InAs (F-43m) at a substitutional Si doping level of 2.8×10²⁰ cm⁻³ (In-site dopant fraction x = 1.56%), regular array of uncharged dopant atoms, r2SCAN+rVV10-optimized cell of the undoped host, spin-orbit effects omitted / TASK on r2SCAN geometries (remark: the same calculation in HSE06 missed its lab check) / calculated doped-minus-undoped band gap difference using the host-like band edges -0.052 eV
InP (F-43m) at a substitutional Mg doping level of 7.3×10²⁰ cm⁻³ (In-site dopant fraction x = 3.7%), regular array of uncharged dopant atoms, r2SCAN+rVV10-optimized cell of the undoped host, spin-orbit effects omitted / TASK on r2SCAN geometries (remark: the same calculation in HSE06 missed its lab check) / calculated doped-minus-undoped band gap difference using the host-like band edges 0.044 eV
SiGe:N (F-43m, [N] = 1.5×10²¹ cm⁻³, 6.25% of the Ge sublattice), chemically ordered alloy, ordered neutral dopants, lattice constants fixed at pristine r2SCAN values, dopant site symmetry 3m, SOC neglected / r²SCAN (remark: not checked against measurements; another form is close in energy, and other methods may prefer it; other states lie between the host-like edges) / calculated doped-minus-undoped band gap difference using the host-like band edges 0.036 eV
SiGe (F-43m) at a substitutional In doping level of 2.2×10²⁰ cm⁻³ (Ge-site dopant fraction x = 0.926%), neutral dopants arranged periodically in an ordered alloy, fixed undoped r2SCAN cell, without spin-orbit interaction / TASK on r2SCAN geometries (remark: the same calculation in HSE06 missed its lab check) / calculated doped-minus-undoped band gap difference using the host-like band edges -0.052 eV
Ta-doped 2H-MoS<sub>2</sub> (P63/mmc) with 4.17% of Mo sites substituted (7.7×10²⁰ cm⁻³), ordered uncharged dopants in a bulk layered crystal, r2SCAN+rVV10-optimized lattice of the undoped material, spin-orbit effects ignored / LAK on r2SCAN+rVV10 geometries (remark: the same calculation in HSE06 missed its lab check) / calculated doped-minus-undoped band gap difference using the host-like band edges -0.044 eV
cubic In<sub>2</sub>O<sub>3</sub> (space group Ia-3) in which Cl replaces 2.08% of the O atoms (9.5×10²⁰ cm⁻³), neutral dopants in a periodic supercell, undoped r2SCAN lattice parameters, without SOC / LAK on r2SCAN geometries (remark: the same calculation in HSE06 missed its lab check) / calculated doped-minus-undoped band gap difference using the host-like band edges 0.033 eV
InGaZnO<sub>4</sub> (space group R3m) with 6.25% Ti substitution on the Ga sublattice (7.7×10²⁰ cm⁻³), host crystal with unmixed Ga and Zn layers at its undoped r2SCAN lattice constants, regularly spaced neutral dopants, without spin-orbit effects / TASK on r2SCAN geometries (remark: the same calculation in HSE06 missed its lab check; dopant states pin the Fermi level, so the carrier count is an estimate) / calculated doped-minus-undoped band gap difference using the host-like band edges 0.050 eV
vanadium-doped 2H-MoSe<sub>2</sub> (P63/mmc) at a doping concentration of 2.0×10²¹ cm⁻³ (12.5% of Mo sites), ordered uncharged dopants in a bulk layered crystal, r2SCAN+rVV10-optimized lattice of the undoped material, spin-orbit effects ignored / TASK on r2SCAN+rVV10 geometries (remark: the same calculation in HSE06 missed its lab check) / calculated doped-minus-undoped band gap difference using the host-like band edges -0.152 eV
bulk SnO<sub>2</sub> (P42/mnm) in which As substitutes for 4.17 mol% of the Sn (dopant density 1.1×10²¹ cm⁻³), neutral dopants in a periodic supercell, undoped r2SCAN lattice parameters, without SOC / HSE06 on r2SCAN geometries (remark: this method missed its lab check) / calculated doped-minus-undoped band gap difference using the host-like band edges -0.437 eV
3C polytype of SiC (F-43m) with gallium substituting for 3.7% of the silicon at a dopant density of 1.8×10²¹ cm⁻³, neutral dopants in a periodic supercell, undoped r2SCAN lattice parameters, without SOC / r²SCAN (remark: the same calculation in HSE06 missed its lab check) / calculated doped-minus-undoped band gap difference using the host-like band edges -0.082 eV
GaN:Sn (P6_3mc, N_Sn = 6.1×10²⁰ cm⁻³, substitutional on 1.39% of the Ga sublattice), neutral dopants in a periodic supercell, undoped r2SCAN lattice parameters, without SOC / LAK on r2SCAN geometries (remark: the same calculation in HSE06 missed its lab check) / calculated doped-minus-undoped band gap difference using the host-like band edges -0.074 eV
β-Ga2O3 (C2/m) with Se on 2.78% of the O sites (1.6×10²¹ cm⁻³), periodic array of neutral dopants, site beside 3 Ga (1 of them tetrahedral), at the undoped r2SCAN lattice, no spin-orbit coupling / TASK on r2SCAN geometries (remark: the same calculation in HSE06 missed its lab check; other states lie between the host-like edges) / calculated doped-minus-undoped band gap difference using the host-like band edges 0.252 eV
In-doped β-Ga<sub>2</sub>O<sub>3</sub> (C2/m, 4.17% of Ga sites substituted, 1.6×10²¹ cm⁻³), neutral impurity under periodic boundary conditions, site surrounded by 6 O, site-symmetry group m (C<sub>s</sub>), cell held at the undoped r2SCAN lattice, without spin-orbit coupling / LAK on r2SCAN geometries (remark: the same calculation in HSE06 missed its lab check) / calculated doped-minus-undoped band gap difference using the host-like band edges 0.034 eV
In-substituted 4H-SiC (P63mc, 2.08% of C atoms replaced, dopant density 1.0×10²¹ cm⁻³), neutral dopants periodically arranged on hexagonal sites (4 Si neighbors, symmetry 3m), undoped lattice constants from r2SCAN, SOC omitted / HSE06 on r2SCAN geometries (remark: not checked against measurements; another form is close in energy, and other methods may prefer it) / calculated doped-minus-undoped band gap difference using the host-like band edges 0.192 eV
Nb-doped 2H-MoS<sub>2</sub> (P63/mmc) with 2% of Mo sites substituted (3.7×10²⁰ cm⁻³), ordered uncharged dopants in a bulk layered crystal, r2SCAN+rVV10-optimized lattice of the undoped material, spin-orbit effects ignored / r2SCAN on r2SCAN+rVV10 geometries (remark: the same calculation in HSE06 missed its lab check) / calculated doped-minus-undoped band gap difference using the host-like band edges -0.024 eV
SiGe:B (F-43m, [B] = 1.5×10²¹ cm⁻³, 6.25% of the Si sublattice), neutral dopants arranged periodically in an ordered alloy, fixed undoped r2SCAN cell, without spin-orbit interaction / r²SCAN (remark: the same calculation in HSE06 missed its lab check) / calculated doped-minus-undoped band gap difference using the host-like band edges -0.020 eV
Si (Fd-3m) with Sn on 0.463% of the Si sites (2.3×10²⁰ cm⁻³), periodic array of neutral dopants, at the undoped r2SCAN lattice, no spin-orbit coupling / LAK on r2SCAN geometries (remark: the same calculation in HSE06 missed its lab check) / calculated doped-minus-undoped band gap difference using the host-like band edges -0.012 eV
P-substituted 4H-SiC (P63mc, 6.25% of Si atoms replaced, dopant density 3.0×10²¹ cm⁻³), periodic neutral impurity centers of 3m symmetry, pseudo-cubic site with a first shell of 4 C, pristine r2SCAN lattice vectors, non-SOC calculation / HSE06 on r2SCAN geometries (remark: this method missed its lab check; another form is close in energy, and other methods may prefer it) / calculated doped-minus-undoped band gap difference using the host-like band edges -0.101 eV
Al-substituted 4H-SiC (P63mc, 2.08% of Si atoms replaced, dopant density 1.0×10²¹ cm⁻³), neutral dopants periodically arranged on hexagonal sites (4 C neighbors, symmetry 3m), undoped lattice constants from r2SCAN, SOC omitted / r²SCAN (remark: the same calculation in HSE06 missed its lab check; another form is close in energy, and other methods may prefer it) / calculated doped-minus-undoped band gap difference using the host-like band edges -0.005 eV
GaAs (F-43m) at a substitutional S doping level of 6.9×10²⁰ cm⁻³ (As-site dopant fraction x = 3.12%), neutral dopants in a periodic supercell, undoped r2SCAN lattice parameters, without SOC / LAK on r2SCAN geometries (remark: the same calculation in HSE06 missed its lab check) / calculated doped-minus-undoped band gap difference using the host-like band edges -0.121 eV
2H-MoSe2 (P63/mmc) with Re on 3.12% of the Mo sites (5.0×10²⁰ cm⁻³), bulk layered crystal, periodic array of neutral dopants, at the undoped r2SCAN+rVV10 lattice, no spin-orbit coupling / r2SCAN on r2SCAN+rVV10 geometries (remark: the same calculation in HSE06 missed its lab check) / calculated doped-minus-undoped band gap difference using the host-like band edges -0.021 eV
SiGe:Al (F-43m, [Al] = 1.5×10²¹ cm⁻³, 6.25% of the Si sublattice), neutral dopants arranged periodically in an ordered alloy, fixed undoped r2SCAN cell, without spin-orbit interaction / TASK on r2SCAN geometries (remark: the same calculation in HSE06 missed its lab check) / calculated doped-minus-undoped band gap difference using the host-like band edges -0.071 eV
SiGe:Sb (F-43m, [Sb] = 1.5×10²¹ cm⁻³, 6.25% of the Ge sublattice), neutral dopants arranged periodically in an ordered alloy, fixed undoped r2SCAN cell, without spin-orbit interaction / r²SCAN (remark: the same calculation in HSE06 missed its lab check) / calculated doped-minus-undoped band gap difference using the host-like band edges -0.021 eV
GaN:S (P6_3mc, N_S = 6.1×10²⁰ cm⁻³, substitutional on 1.39% of the N sublattice), neutral dopants in a periodic supercell, undoped r2SCAN lattice parameters, without SOC / TASK on r2SCAN geometries (remark: the same calculation in HSE06 missed its lab check) / calculated doped-minus-undoped band gap difference using the host-like band edges 0.003 eV